Computed values

## ordered Co3Si0.5Ge1.5 (#8)
r²SCAN results
shortest center-to-vertex distance in the Si coordination polyhedron: 2.256 Å
distance from silicon to the furthest atom in its first coordination sphere: 2.448 Å

## Ba2SiO4 (#11)
HSE06 results
shortest center-to-vertex distance in the Si coordination polyhedron: 1.633 Å
distance from silicon to the furthest atom in its first coordination sphere: 1.638 Å

## Co6HfZr2Si6 (#12)
r²SCAN results
shortest center-to-vertex distance in the Si coordination polyhedron: 2.215 Å
distance from silicon to the furthest atom in its first coordination sphere: 2.351 Å

## Cu2SiSe3 (#9)
r²SCAN results
shortest center-to-vertex distance in the Si coordination polyhedron: 2.259 Å
distance from silicon to the furthest atom in its first coordination sphere: 2.408 Å